DFT results

LAK on r2SCAN geometries run on amorphous InGaZnO4 of low density (5.53 g/cm³), O atom (neighbours Ga at 1.91 Å (which has 3 O), Zn at 1.95 Å (3 O), Zn at 2.06 Å (4 O), Zn at 2.14 Å (4 O); 2.7 Å from the defect) at an O vacancy (charge +1; the missing O was bonded to 2 Ga and 3 Zn; nearest metals Ga at 1.6 Å, Zn at 2.3 Å, Zn at 2.4 Å, Ga at 2.4 Å and Zn at 2.4 Å) (remark: not checked against measurements; a learned potential made the glass; this form is never the stable one in HSE06) finished: isotropic hyperfine interaction constant of the ¹⁷O nucleus = -89.0 MHz, principal ¹⁷O HFCC (smallest in magnitude) = -76.0 MHz, ¹⁷O hyperfine coupling Ayy (intermediate-magnitude principal value) = -76.0 MHz, ¹⁷O hyperfine principal value (largest in magnitude) = -114 MHz
LAK on r2SCAN geometries run on am-Ga₂O₃, O atom (neighbours Ga at 1.87 Å (which has 3 O), Ga at 1.88 Å (4 O), Ga at 1.89 Å (4 O); 3.4 Å from the defect) at an O vacancy holding one H (charge 0; as H on metal; the missing O was bonded to 3 Ga; nearest metals Ga at 1.7 Å, Ga at 1.9 Å, Ga at 2.5 Å, Ga at 3.3 Å and Ga at 3.3 Å) (remark: not checked against measurements; a learned potential made the glass; this form is never the stable one in HSE06) finished: isotropic hyperfine interaction constant of the ¹⁷O nucleus = -85.0 MHz, principal ¹⁷O HFCC (smallest in magnitude) = -74.0 MHz, ¹⁷O hyperfine coupling Ayy (intermediate-magnitude principal value) = -74.0 MHz, ¹⁷O hyperfine principal value (largest in magnitude) = -106 MHz
HSE06 on r2SCAN geometries run on amorphous In-Ga-Zn oxide (In:Ga:Zn = 1:3:6), O atom (neighbours Zn at 1.89 Å (which has 2 O), Zn at 1.97 Å (4 O), Zn at 1.99 Å (4 O), Zn at 2.03 Å (4 O); 3.07 Å from the defect) at an O vacancy holding one H (charge 0; as H on metal; the missing O was bonded to 1 Ga and 3 Zn; nearest metals Zn at 1.8 Å, Ga at 1.9 Å, Zn at 2.2 Å, Zn at 2.7 Å and Zn at 3.5 Å) (remark: not checked against measurements; a learned potential made the glass; it may ionize in a larger cell; this form is never the stable one in HSE06) finished: isotropic hyperfine interaction constant of the ¹⁷O nucleus = -50.5 MHz, principal ¹⁷O HFCC (smallest in magnitude) = -40.4 MHz, ¹⁷O hyperfine coupling Ayy (intermediate-magnitude principal value) = -40.7 MHz, ¹⁷O hyperfine principal value (largest in magnitude) = -70.5 MHz